Formula & Space group & Case & Method & Remark & Result \\
\hline
intermetallic Ti4Mo & R-3m & - & r2SCAN meta-GGA & - & DOS near E_F (about ±0.2 eV) 0.976 states/eV per atom; G_H 46.17 GPa; polycrystalline Young's modulus (Hill) 124.4 GPa; elastic tensor component C11 198.0 GPa; elastic tensor component C12 96.82 GPa; elastic tensor component C13 100.1 GPa \\
intermetallic MgLa2NiIn & P4/mmm & - & r2SCAN+SOC & - & DOS near E_F (about ±0.2 eV) 0.781 states/eV per atom \\
NiAs-type niobium monosulfide & P63/mmc & at 2.5 GPa & r2SCAN meta-GGA & - & DOS near E_F (about ±0.2 eV) 0.649 states/eV per atom; ⟨v_F⟩ 5.399 10⁵ m/s \\
intermetallic CrFeIr2 & Pmmm & - & TM & doubtful & DOS near E_F (about ±0.2 eV) 0.870 states/eV per atom; ⟨v_F⟩ 3.590 10⁵ m/s; spin polarisation near the Fermi level -5.62 %; largest atomic spin magnetic moment 2.567 Bohr magnetons \\
intermetallic TaMoCo3Cu & R3m & - & r2SCAN meta-GGA & - & DOS near E_F (about ±0.2 eV) 0.903 states/eV per atom; spin polarisation near the Fermi level -5.83 %; largest atomic spin magnetic moment 1.910 Bohr magnetons \\
hcp aluminum & P63/mmc & - & AM05 & - & DOS near E_F (about ±0.2 eV) 0.425 states/eV per atom; ⟨v_F⟩ 14.71 10⁵ m/s \\
Nb4GaC2 & R-3m & - & HSE06 hybrid DFT & - & DOS near E_F (about ±0.2 eV) 0.342 states/eV per atom \\
intermetallic Ti4Mn3Ru & Pmmm & -2.4% biaxial strain in the (001) plane, other dimensions held & r2SCAN meta-GGA & doubtful & DOS near E_F (about ±0.2 eV) 0.682 states/eV per atom; spin polarisation near the Fermi level -65.41 %; largest atomic spin magnetic moment 1.251 Bohr magnetons \\
1T-niobium ditelluride & P-3m1 & - & rev-vdW-DF2 & - & DOS near E_F (about ±0.2 eV) 0.684 states/eV per atom; ⟨v_F⟩ 4.315 10⁵ m/s; energy difference ΔE with respect to the C2/m phase 38.72 meV per atom \\
intermetallic Fe4Co4PtNi & Amm2 & -3% uniaxial strain along [001] & GGA-PBEsol & - & DOS near E_F (about ±0.2 eV) 1.143 states/eV per atom; spin polarisation near the Fermi level -34.77 %; largest atomic spin magnetic moment 2.600 Bohr magnetons; strain-induced change in total energy 4.739 meV per atom; axial stress under uniaxial loading (tensile positive) -3.885 GPa \\
titanium tantalum carbide Ti4TaC5 & I4/m & at 15 GPa & r2SCAN+SOC & - & DOS near E_F (about ±0.2 eV) 0.192 states/eV per atom \\
niobium tin sulfide NbSn2S6 & C2/m & -3% uniaxial strain along [001] & rev-vdW-DF2 & - & DOS near E_F (about ±0.2 eV) 0.249 states/eV per atom; strain-induced change in total energy 2.500 meV per atom; axial stress under uniaxial loading (tensile positive) -1.091 GPa \\
zirconium tin selenide ZrSnSe4 & - & 2D form, -1% biaxial strain in its plane & r2SCAN+rVV10 & - & DOS near E_F (about ±0.2 eV) 0.141 states/eV per atom \\
VPt2Se3Te3 & P3m1 & - & rev-vdW-DF2 & - & DOS near E_F (about ±0.2 eV) 0.459 states/eV per atom; spin polarisation near the Fermi level 62.90 %; largest atomic spin magnetic moment 1.694 Bohr magnetons \\
Ag2SnSbSe4 & P2/m & -2.4% biaxial strain in the (001) plane & r2SCAN+D3(BJ) & - & DOS near E_F (about ±0.2 eV) 0.196 states/eV per atom \\
Ti4RuAu & P4/mmm & - & HSE06 hybrid DFT & - & DOS near E_F (about ±0.2 eV) 0.378 states/eV per atom \\